DFT results

1. (0001)-oriented MoPd2 surface [R-3m], 6.7 Å thick film: BLYP computed E_gap 0.00 eV